Ta2SrN4 (#63) | HSE06 under pressure (with r2SCAN's cells and pressures) | HSE06 volume deformation potential of the minimum direct band gap: 3.33 eV
Ga6Fe6Nd (#71) | r2SCAN | average volume per atom: 14.6 A^3/atom